otherwise clean GaN(11-20), reaction H2O(g) + CH3* → OH* + CH4(g) (exchange with a surface group; the molecule's H atom bonds to the surface group's C atom, and the rest of the molecule stays on the surface) at a surface Ga atom, an adjacent nitrogen terminated by hydrogen, lateral cell area 1.14 nm² by HSE06-D3(BJ)//r2SCAN+rVV10 (remark: its k-points omit Γ, so the gap may be too wide) => computed gap of the thin slab with its surface states (before the step) 3.47 eV, highest occupied level of the slab (before the step, relative to vacuum) -6.12 eV, lowest unoccupied level of the slab (before the step, relative to vacuum) -2.65 eV, computed gap of the thin slab with its surface states (after the step, with any gaseous product gone) 3.12 eV, highest occupied level of the slab (after the step, with any gaseous product gone, relative to vacuum) -6.34 eV, lowest unoccupied level of the slab (after the step, with any gaseous product gone, relative to vacuum) -3.22 eV
(2×1) Si(100) with one fluorine atom chemisorbed on each atom of the surface dimers, etch step F2(g) → F (on a further Si and a further Si) + F (on a further Si), with the surface's Si-Si parted (the first reaction of F2 near the Si-O back bond of (*O)2(*SiF)SiF; O inserted in two of its back bonds), A_cell = 1.18 nm² by r2SCAN+rVV10 (remark: its k-points omit Γ, so the gap may be too wide) => computed gap of the thin slab with its surface states (before the step) 1.55 eV, computed gap of the thin slab with its surface states (with the products adsorbed) 1.48 eV
ZnO(10-10) (wurtzite, P6_3mc, clean surface), etch step CHF3(g) → CHF2 (on 1 O) + F (on 2 Zn) (CHF3 breaking its C-F bond), A_cell = 1.34 nm² by HSE06-D3(BJ)//r2SCAN+rVV10 => computed gap of the thin slab with its surface states (before the step) 2.51 eV, highest occupied level of the slab (before the step, relative to vacuum) -6.72 eV, lowest unoccupied level of the slab (before the step, relative to vacuum) -4.21 eV, computed gap of the thin slab with its surface states (at the transition state) 2.51 eV, computed gap of the thin slab with its surface states (with the products adsorbed) 2.47 eV
Ge(100)-(2×1), with one H on each dimer atom, etch step (*Ge)2(*GeH)GeH + H2O(g) + H2O(g) → (*Ge)2(*GeH)Ge(OH) + H2(g) + H2O(g) (H2O replacing H, with a second H2O as the proton's relay), 1.28 nm² cell by r2SCAN+rVV10 (remark: its k-points omit Γ, so the gap may be too wide) => computed gap of the thin slab with its surface states (before the step) 1.38 eV, computed gap of the thin slab with its surface states (at the transition state) 1.40 eV, computed gap of the thin slab with its surface states (after the step, with any gaseous product gone) 1.39 eV
β-Si3N4(0001) with 6.0 NH2 and 6.0 NH per nm², etch step (*N)2Si(OH)2 + H2O(g) → (*N)Si(OH)3 + *NH (H2O breaking the Si-N back bond, with a neighbouring group of the surface as the proton's relay; once the site has reacted with 1 H2O; the site also has a dative bond to *NH2), 1.50 nm² cell by HSE06-D3(BJ)//r2SCAN+rVV10 => computed gap of the thin slab with its surface states (before the step) 4.31 eV, highest occupied level of the slab (before the step, relative to vacuum) -5.00 eV, lowest unoccupied level of the slab (before the step, relative to vacuum) -0.69 eV
amorphous SiO2 with 4.1 Si-CH3 per nm², etch step (*O)2Si(CH3)2 + HF(g) → (*O)SiF(CH3)2 + *OH (HF breaking the Si-O back bond), at the Si that starts bonded to O at 1.64, O at 1.65, C at 1.84 and C at 1.85 Å, whose 1.65 Å bond breaks, 1.45 nm² cell by HSE06-D3(BJ)//r2SCAN+rVV10 (remark: one patch of a glass that a learned potential made; one site of one small amorphous model) => computed gap of the thin slab with its surface states (before the step) 6.96 eV, highest occupied level of the slab (before the step, relative to vacuum) -7.94 eV, lowest unoccupied level of the slab (before the step, relative to vacuum) -0.98 eV, computed gap of the thin slab with its surface states (at the transition state) 6.75 eV
clean (100) facet of MgO, etch step *OH + *OH → *O + H2O(g) (H2O forming from OH and a neighbouring OH; once the site has reacted with 2 HBr), A_cell = 1.41 nm² by r2SCAN+rVV10 => computed gap of the thin slab with its surface states (after the step, with any gaseous product gone) 2.82 eV
amorphous Si2N2O with surface concentrations [NH2] = 1.7 nm⁻², [OH] = 3.4 nm⁻² and [NH] = 3.4 nm⁻², etch step (*N)(*O)2SiF + HF(g) → (*O)2SiF2 + *NH (HF breaking the Si-N back bond, with a neighbouring group of the surface as the proton's relay), at the Si that starts bonded to F at 1.59, O at 1.62, O at 1.62 and N at 1.70 Å, whose 1.70 Å bond breaks, 1.18 nm² cell by HSE06-D3(BJ)//r2SCAN+rVV10 (remark: one patch of a glass that a learned potential made; one site of one small amorphous model; the surface is metastable, as it has a lower form) => computed gap of the thin slab with its surface states (before the step) 5.28 eV, highest occupied level of the slab (before the step, relative to vacuum) -6.67 eV, lowest unoccupied level of the slab (before the step, relative to vacuum) -1.39 eV
pristine (101) facet of anatase TiO2, etch step *TiBr2 + HBr(g) → *TiBr2-Br + H (on 1 O) (HBr splitting its H-Br bond; once the site has reacted with 2 HBr), A_cell = 1.16 nm² by HSE06-D3(BJ)//r2SCAN+rVV10 (remark: the reference surface relaxed to a lower form; the saddle covers only a later part of the step; the site starts with other ligands than the equation's) => computed gap of the thin slab with its surface states (at the transition state) 2.81 eV
4H-SiC(0001) with one OH bonded to every surface silicon atom, etch step (*C)3Si(OH) + HBr(g) → (*C)2SiBr(OH) + *CH (HBr breaking the Si-C back bond), A_cell = 0.98 nm² by r2SCAN+rVV10 (remark: on the hexagonally stacked one of this polytype's two terraces) => computed gap of the thin slab with its surface states (before the step) 2.78 eV, computed gap of the thin slab with its surface states (with the products adsorbed) 2.67 eV
InGaZnO4 (amorphous, bare surface), reaction H2O → OH* + H* (dissociative adsorption), A_cell = 1.16 nm² by HSE06-D3(BJ)//r2SCAN+rVV10 (remark: one patch of a glass that a learned potential made) => computed gap of the thin slab with its surface states (before the step) 2.99 eV, highest occupied level of the slab (before the step, relative to vacuum) -8.03 eV, lowest unoccupied level of the slab (before the step, relative to vacuum) -5.04 eV, computed gap of the thin slab with its surface states (at the transition state) 3.06 eV, computed gap of the thin slab with its surface states (with the products adsorbed) 2.96 eV
clean (10-10) facet of AlN, etch step *AlCl2 + HCl(g) → *AlCl2-Cl + H (on 1 N) (HCl splitting its H-Cl bond; once the site has reacted with 2 HCl), A_cell = 0.93 nm² by HSE06-D3(BJ)//r2SCAN+rVV10 (remark: the reference surface relaxed to a lower form; the site starts with other ligands than the equation's) => computed gap of the thin slab with its surface states (before the step) 3.98 eV, highest occupied level of the slab (before the step, relative to vacuum) -7.36 eV, lowest unoccupied level of the slab (before the step, relative to vacuum) -3.38 eV
H-covered AlN(0001), neutral Ga atom on Al's site, H on three top atoms in four, 1.00 nm² cell by r2SCAN+rVV10 (remark: its k-points omit Γ, so the gap may be too wide) => computed gap of the thin slab with its surface states (with Ga in the top atomic layer (a covered site)) 4.07 eV, computed gap of the thin slab with its surface states (with Ga in the top atomic layer (a threefold site)) 3.56 eV
fluorinated α-Al2O3(0001), with 15.3 bridging F per nm², etch step *AlF3 + HF(g) → *AlF3-F + H (on 1 O) (HF splitting its H-F bond), 1.37 nm² cell by HSE06-D3(BJ)//r2SCAN+rVV10 (remark: a surface atom is also pulled from its site; the reacting atom has left the lattice) => computed gap of the thin slab with its surface states (with the products adsorbed) 7.89 eV
otherwise passivated Si(110):H surface, reaction F* + H* → HF(g) (recombinative desorption) at two bonded surface atoms (Si-F and Ge-H), A_cell = 1.25 nm² by HSE06-D3(BJ)//r2SCAN+rVV10 (remark: its k-points omit Γ, so the gap may be too wide) => computed gap of the thin slab with its surface states (before the step) 2.51 eV, highest occupied level of the slab (before the step, relative to vacuum) -5.69 eV, lowest unoccupied level of the slab (before the step, relative to vacuum) -3.18 eV, computed gap of the thin slab with its surface states (at the transition state) 2.27 eV, computed gap of the thin slab with its surface states (after the step, with any gaseous product gone) 1.54 eV, highest occupied level of the slab (after the step, with any gaseous product gone, relative to vacuum) -5.46 eV
fluorinated monoclinic ZrO2(-111), with 18.0 F per nm², etch step *ZrF4 + HCl(g) → *ZrF4-Cl + H (on 1 O) (HCl splitting its H-Cl bond), at a site with one Zr that starts bonded to O at 1.97, O at 1.99, O at 2.24, F at 2.02, F at 2.07, F at 2.16 and F at 2.36 Å, 1.33 nm² cell by HSE06-D3(BJ)//r2SCAN+rVV10 (remark: the surface is metastable, as it has a lower form) => computed gap of the thin slab with its surface states (before the step) 5.85 eV, highest occupied level of the slab (before the step, relative to vacuum) -10.49 eV, lowest unoccupied level of the slab (before the step, relative to vacuum) -4.64 eV